Crystal  Theory  Remark  VBO (Mo0.25W0.75Se2 − WSe2) [eV]
WSe2/Mo0.25W0.75Se2 van der Waals heterostructure  r²SCAN+rVV10 with HSE06 band edges  this method failed a lab check: barrier for holes  -0.0898